Simulation summary

Calculations on wurtzite Al0.75Sc0.25N with In on 12.5% of the cation sites (stress-free, one quasi-random Al30Sc12In6N48 cell, uniform polarization reversal through the layered hexagonal structure) with PBEsol (remark: not checked against measurements) yield a ΔEsw (switching barrier) of 125.2 meV per formula unit, an energy offset of the reversed-polarization state from the starting state, without dopant migration of 6.2 meV per formula unit and a spontaneous polarization Ps (half the switched charge along c) of 115.8 μC/cm².

With transition-state theory on rev-vdW-DF2//r²SCAN+rVV10, we obtain for the etch step (*N)2(*NH)Si(OCH3) + H2O(g) → (*N)2Si(OCH3)(OH)···*NH2 (H2O adding across the Si-N back bond (to *NH)) on β-Si3N4(0001) with 6.0 NH2 and 6.0 NH per nm² (1.50 nm² cell) (remark: r2SCAN+rVV10 missed its lab check on barriers) a decadic logarithm of the barrier-crossing frequency per vacant site in s⁻¹ from the gas at 1 Torr and 25 °C of -21.2, a decadic logarithm of the barrier-crossing frequency per vacant site in s⁻¹ from the gas at 1 Torr and 250 °C of -11.5, a decadic logarithm of the barrier-crossing frequency per vacant site in s⁻¹ from the gas at 1 Torr and 600 °C of -6.2, a log10 of the rate constant in s⁻¹ for reaction from the adsorbed state at 25 °C of -18.3, a log10 of the rate constant in s⁻¹ for reaction from the adsorbed state at 250 °C of -5.6 and a log10 of the rate constant in s⁻¹ for reaction from the adsorbed state at 600 °C of 1.2.

Calculations on polar orthorhombic (Pca21) ZrO2 with Ti on 6.25% of the cation sites (clamped to the polar phase's (111) plane at +2% biaxial strain, in its own lowest orientation, one quasi-random Zr30Ti2O64 cell) with r²SCAN+rVV10 yield a mean Bader charge on Ti atoms of 2.35 e, a mean Bader charge on Zr atoms of 2.69 e and a mean Bader charge on O atoms of -1.33 e.

With ωB97M-V//ωB97X-D3(BJ) (ωB97X-V for some structures), we obtain for the gas-phase reaction MoOF4 + Si(OH)3(Si(OH)3) → MoO(Si(OH)3)F3 + SiF(OH)3 (second reactant: a molecular model of an oxygen vacancy, which is an Si-Si bond; surface modeled: silica) (remark: not checked against measurements; another of the model's groups binds in the highest saddle, which may lie too low) a ΔH‡ (298 K, singlet path, vs. separated reactants) of 57.6 kJ mol⁻¹.

With rev-vdW-DF2, we obtain for a van der Waals heterostructure of monolayer MoS2 on polar monolayer Ga2S3 (α-In2Se3 structure) ((2×2)/(√3×√3)R30° supercell, polar layer strained to match, polarization pointing toward MoS2 on its tetrahedral side) (remark: not checked against measurements) an interlayer binding energy Eb of 15.27 meV Å⁻², an interlayer spacing d (between the facing atomic planes) of 3.350 angstrom and an electrostatic potential difference (top vacuum minus bottom vacuum) of 1.282 V.

With DD-r²SCAN, we obtain for S on O's site in InGaZnO4 [P2/m] (with its cations ordered, on the O site with 1 Ga + 3 In neighbours at a mean 2.15 Å, net spin 0 μB at charge +6 and 1 μB at charge +5, in a metastable form at charge +6) (remark: it has rearranged away from the named sites; the same atoms are lower as another defect; one charge is never the lowest (negative U); an unsure charge correction; the carrier changes its orbital on the way; from an extrapolated curve; such barriers missed their lab check, and real ones can be far lower) an electron capture barrier Eb (classical, CCD, initial charge state q = +6) of 0.02 eV, a nonradiative electron capture barrier in the Marcus approximation, charge state +6 before capture of 0.00 eV and a nonradiative hole capture barrier in the Marcus approximation, charge state +5 before capture of 0.01 eV.

With PBE0-D3(BJ), we obtain for the gas-phase reaction SbH2(NHtBu) → SbH + tBuNH2 (remark: not checked against measurements) an enthalpy change of the reaction at 298 K of 71.5 kJ mol⁻¹ and a ΔrS(298 K, 1 bar) of 144 J/(mol K).

With CCSD(T)//ωB97X-D3(BJ), we obtain for the vapor-phase elimination of atomic H from Si2H4 to give Si2H3 (parent molecule: disilene) (remark: not checked against measurements) a 0 K bond dissociation energy of 3.44 eV.

With r²SCAN+rVV10, we obtain for atomic N adsorbed on α-cristobalite SiO2(101) with 4.9 Si-CH3 per nm² (0.61 adsorbates per nm²) (remark: at best metastable, as a reacted form is lower in r2SCAN+rVV10) a surface deformation energy of 0.01 eV, an interaction energy between the distorted adsorbate and distorted surface of -0.12 eV, a dispersion component of the adsorption energy from the nonlocal correlation functional of -0.09 eV, a change in vibrational zero-point energy (ZPE) due to adsorption of 0.02 eV and a highest harmonic vibrational frequency of the adsorbate of 112 cm^-1.

With DD-r²SCAN, we obtain for a N interstitial defect (N_i) in 4H-silicon carbide (spin magnetic moments of 1 and 0 μB in charge states 0 and -1, respectively, metastable in charge state -1) an offset ΔQ of the potential energy curve minima for charge states 0 and -1 of 2.16 amu^½ Å and a max. atomic displacement, 0/-1 of 0.38 angstrom.

With ωB97X-D3(BJ), we obtain for the gas-phase reaction CoCp(CO) + Si(OH)(CH3)(OSiH3)2 → CoH(OSi(CH3)(OSiH3)2)Cp(CO) (second reactant: a molecular model of a silanol beside a methyl; surface modeled: a low-k organosilicate) a reaction entropy ΔSr (298 K, 1 bar) of -225.4 J/(mol K) and a vibrational zero-point term in ΔrH of 4.5 kJ mol⁻¹.

With harmonic transition-state theory on rev-vdW-DF2, we obtain for Rh(CH2CHCH2)3* → Rh(CH2CHCH2)2(CH2CHCH)* + H* on Rh(111) precovered with 12.7 H/nm² (1.57 nm² surface supercell) (remark: this method missed its lab check on clean surfaces' barriers; any barrier to entering the layer is left out; may be too fast, as any rise to the separated fragments isn't counted) a log10 of the unblocked reaction probability per gas-surface encounter at 300 °C (no blocking by the layer) of -0.1.

Calculations on CH3CNCH3 on CsCl-type RuSi(110) terminated by both Ru and Si with optB88-vdW//rev-vdW-DF2 (remark: the same calculation in rev-vdW-DF2 missed its lab check) yield a formation energy relative to CH4(g), NH3(g) and H2(g) of 2.48 eV.

Calculations on Ge (Fd-3m) with B on 0.463% of the Ge sites (2.0×10²⁰ cm⁻³) (periodic array of neutral dopants, at the undoped r2SCAN lattice, no spin-orbit coupling, conduction band edge taken at L) with LAK on r²SCAN geometries (remark: not checked against measurements) yield a root-mean-square matrix element for hole scattering by dopants, multiplied by the cell volume, at wavevector transfer 0.37 Å⁻¹ and 0.16 eV from the band edge of 45 eV Å³.

With rev-vdW-DF2, we obtain for MoO2Cl2(ads) → MoOCl2(ads) + O(ads) on Mo(110) at a B precoverage of 23.2 nm⁻² (1.12 nm² surface supercell) a Mo-O bond length in the transition state (breaking bond) of 2.78 angstrom, a magnitude of the imaginary frequency at the transition state in the rigid-slab approximation of 44 cm^-1, a total net Bader charge of the adsorbed species in the TS geometry of -1.21 e and a ΔE_ZPE‡ for the forward reaction of 0.00 eV.

With r²SCAN + a Boltzmann size-effect model, we obtain for NiSi2 [Fm-3m] ((110) top surface, current along [1-10], single crystal with fully diffuse surfaces) (remark: not checked against measurements; its bulk resistivity comes from a calculation that missed its lab check) a ρ_film (5 nm, 295 K) of 27.6 μΩ cm, a ρ_film (10 nm, 295 K) of 20.0 μΩ cm and a ρ_film (20 nm, 295 K) of 15.7 μΩ cm.

Calculations on the bimolecular gas-phase exchange Ti(CH3)Cl3 + AlH3 → TiHCl3 + AlH2(CH3) with ωB97X-D3(BJ) yield a S(TS) − ΣS(isolated starting reactants) at 298 K and 1 bar for step 2 of 2 on the singlet path of -158.6 J/(mol K) and a vibrational zero-point term in H(TS) − H(separated reactants) for elementary step 2 of 2 along the singlet route of 14.9 kJ mol⁻¹.

With r2SCAN, we obtain for Cr replacing Ga at a mixed edge–screw threading dislocation with an a+c Burgers vector in gallium nitride [P63mc] (1/3⟨11-23⟩(1-100) slip system, dislocation line along [0001], lowest-energy core configuration found, 1 defect per 10.4 Å of dislocation length) (remark: this method missed its lab check in Si; may not be converged with the cell's size) a defect–dislocation interaction energy at EF = Eg/2 above the VBM, attraction counted as positive, charge 0 at the core and +1 in bulk of 0.84 eV, a defect–dislocation binding energy for q = +1, positive for attraction of 0.96 eV and a defect–dislocation binding energy for q = 0, positive for attraction of 1.48 eV.

With optB88-vdW//r²SCAN+rVV10, we obtain for the reaction MoCl5 → MoCl4* + Cl* at a full inhibitor layer of methanethiol (bound by MeSH → CH3S* + ½ H2; 8.1 per nm²), less one molecule per cell, on bare W(110) (1.48 nm² cell) (remark: not checked against measurements; the adsorbed precursor is ionized, so this holds only at about one per cell; the reference layer relaxed to a lower form) a surface reaction barrier starting from the adsorbed state of 1.29 eV.

With ωB97X-D3(BJ), we obtain for gaseous W(C2Me2)(CO)4⁻ (doublet, anion of: (2-butyne)tetracarbonyltungsten) a Hirshfeld charge q(W) of 0.10 e, a Hirshfeld charge on the 2-butyne ligand of -0.38 e, a minimum Hirshfeld fragment charge of one carbonyl ligand of -0.22 e, a highest net charge on an individual carbonyl ligand from Hirshfeld population analysis of -0.14 e, a Hirshfeld spin population on the W atom of 0.25 and a Hirshfeld spin population on the 2-butyne ligand of 0.15.

With PBEsol ΔSCF on r²SCAN+rVV10 geometries, we obtain for a surface Al atom (bonded to 6 Ni and 4 Al, and to W of the adsorbate; 0.1 Å above the adsorbate-free surface's top heavy atom) beside reacted W(CO)6 (split into C5O5W (on Al and Ni) and CO (on Ni)) on clean NiAl(110) surface (adsorbate coverage of 1.08 per nm²) (remark: its lab check passed, but had no case like this; its calibration, in a metal, may not carry over; other products may be lower) an Al 2p3/2 binding energy (referenced to the Fermi level, calibrated to one measured line) of 72.46 eV.

Calculations on Ca on the Al site (Ca_Al) in Al2Ca [Fd-3m] with r2SCAN yield a relaxation volume in a 96-site supercell of 23.4 Å3 and a QTAIM charge of the Ca antisite atom of 1.06 e.

With r²SCAN+rVV10 on r²SCAN geometries, we obtain for one impact of a neutral 15 eV Ar atom on Si(100)-(2×1):Br with one Br per dimer Si atom (incident along the normal, aimed at a point 0.1 Å from the middle of the widest gap between the top atoms, on a line that passes 1.90 Å from Si 1.2 Å below the top and 0.15 Å from Si 2.5 Å below the top, slab at 0 K) (remark: not checked against measurements; a longer run might end differently; one trajectory, not a mean; too near zero to tell its sign) a lasting energy change (of the relaxed slab holding the Ar and whatever left it, at rest, over the untouched slab and the free projectile) of -0.13 eV.

With transition-state theory on HSE06-D3(BJ)//r²SCAN+rVV10, we obtain for the reaction C6H12BO3* + H* → C6H13BO3 at a full inhibitor layer of pinacolborane (bound by HBpin + H* → BC6H12O2* + H2; 3.3 per nm²) on amorphous HfO2 with 6.7 OH/nm² (1.19 nm² surface unit cell) (remark: r2SCAN+rVV10 missed its lab check on layers' densities and losses; one patch of a glass that a learned potential made) an Arrhenius activation energy for the forward reaction (250 °C) of 1.20 eV, a log10(kf/s⁻¹) at 250 °C of 1.4, a log kb (base 10, backward reaction, s⁻¹) at 250 °C of 9.7, an Arrhenius activation energy of the gaseous product's desorption step, 250 °C of 1.26 eV and a decadic logarithm of the rate constant for release of the gaseous product from the surface in s⁻¹ at 250 °C of 6.6.